* Sr+Nb co-substituted ZrO2 with the tetragonal P42/nmc structure (cation-site fractions: 6.25% Sr, 12.5% Nb), fully relaxed, single Zr26Nb4Sr2O64 SQS: DFT-PBEsol (remark: not checked against measurements; the tetragonal cell is distorted, and is tetragonal only on average) minimum pseudocubic lattice parameter 5.089 Å, b_pc (a_pc ≤ b_pc ≤ c_pc) 5.111 Å, longest edge of the pseudocubic cell 5.294 Å
* antipolar orthorhombic (Pbca) Hf0.5Zr0.5O2 with Ta on 12.5% of the cation sites and N on 6.25% of the anion sites, stress-free, one quasi-random Hf14Zr14Ta4O60N4 cell: DFT-PBEsol (remark: not checked against measurements) minimum pseudocubic lattice parameter 4.988 Å, b_pc (a_pc ≤ b_pc ≤ c_pc) 5.052 Å, longest edge of the pseudocubic cell 5.217 Å